Computed values

[LAK with a full core hole on r²SCAN geometries] amorphous Ga2O3, O atom (of a hydroxyl; neighbours Ga at 1.85 Å (which has 4 O), Ga at 1.93 Å (5 O); H at 1.021 Å; 1.02 Å from the defect) at interstitial H (charge +1; as a hydroxyl; nearest metals Ga at 2.3 Å, Ga at 2.3 Å, Ga at 2.5 Å, Ga at 2.5 Å and Ga at 3.1 Å), 1 eV broadening, energy scale calibrated to ZnO's measured peak (remark: not checked against measurements; a learned potential made the glass): O K-edge XANES peak height (absolute cross section, peak 1 of 4) = 0.73 Mb, O K-edge XANES peak height (absolute cross section, 2nd of 4 peaks) = 0.99 Mb, oxygen K-edge X-ray absorption cross section at peak 3 of 4 = 1.24 Mb, oxygen K-edge X-ray absorption cross section at peak 4 of 4 = 0.47 Mb
[DFT-r2SCAN] amorphous In-Zn oxide (In:Zn = 2:1), O atom (bonded to 2 In and 2 Zn; 2.90 Å from the defect) at an O vacancy (charge 0; the missing O was bonded to 4 In; nearest metals In at 1.4 Å, In at 2.0 Å, In at 2.4 Å, In at 2.8 Å and Zn at 3.7 Å) (remark: not checked against measurements; a learned potential made the glass; with the core hole its sign may differ): initial-state chemical shift of the O 1s binding energy from its mean in the defect-free film = 0.10 eV, initial-state O 1s core-level binding energy shift relative to the same atom in the defect-free structure = 0.31 eV
[one-shot HSE06 on r²SCAN+rVV10 orbitals and geometries] cubic-derived (Fm-3m) HfO2 (111) film with 5 layers of metal ions and vacuum on both sides, with 2 × (O replaced by NH) on each face per 44 Å² cell (remark: not checked against measurements; the film left that phase as it relaxed, and what it became depends on the search): surface excess energy per unit area, averaged over the top and bottom surfaces and referenced to the crystal and free NH3 and H2O at 0 K = 1.512 J m-2, excess energy over the bulk monoclinic (P21/c) polymorph and free NH3 and H2O molecules at 0 K = 653.4 meV per cation
[r²SCAN+rVV10] O vacancy near the interface of amorphous SiO2 on rutile SnO2(101), 1.9 Å into the rutile SnO2 from interface 1, total charge 0, reaction: the O vacancy + H2 → 2 H on its cations (remark: one path at one site in one model; the H2 is bound to the site; not checked against measurements): ΔE_IS vs. neutral site + H2(g) = 1.24 eV, apparent activation energy relative to the separated neutral site and gas-phase H2 = 1.36 eV, final-state energy relative to the isolated neutral site and gas-phase H2 = -0.13 eV
[HSE06 on r²SCAN geometries] non-crystalline In-Zn oxide of metal composition In:Zn = 5:1, H atom (neighbours Zn at 1.76 Å (which has 4 O), In at 2.01 Å (4 O); nearest O at 2.63 and 2.80 Å) at interstitial H (charge -1; as H on metal; nearest metals Zn at 1.8 Å, In at 2.0 Å, In at 3.3 Å, In at 3.3 Å and In at 3.4 Å) (remark: such values missed their lab check, which had only other elements; a learned potential made the glass; usually not the lowest form at this charge): nuclear quadrupole coupling constant C_Q of ²H = 0.050 MHz, electric field gradient asymmetry parameter = 0.30
[rev-vdW-DF2] MoBr4 adsorbed on Mo(110) precovered with 10.7 CO per nm², 1.12 nm² cell (remark: a rough estimate, and no saddle; the path's top lies elsewhere): energy barrier for the molecule to penetrate the adlayer, relative to the gas phase = 0.69 eV
[DFT-HSE06] O vacancy near the interface of SiO2 on strain-relaxed Si0.25Ge0.75(001), 4.4 Å into the amorphous SiO2 from interface 2, at a site bonded to 2 Si (remark: one site in one model): integrated spin density in charge state 0 = 0.00 Bohr magnetons, shortest Si-Si distance across the vacancy in charge state 0 = 2.36 Å
[PBEsol on HSE06 geometries] monoclinic ZrO2 (space group P21/c), Rh on Zr's site, charge +2, spin 3/2, about C1 symmetry, nucleus: O with 3 Zr at 2.18 to 2.25 Å and 1 O at 2.49 Å, 2.87 Å from the atom with the most spin (remark: a lower, rearranged state exists): ¹⁷O isotropic hyperfine coupling constant = -6.53 MHz, ¹⁷O anisotropic hfi parameter (A∥ − a)/2 = -23.6 MHz, ¹⁷O quadrupolar coupling constant C_Q = -6.04 MHz, integrated spin magnetization in the atom's Voronoi volume = 0.490 electrons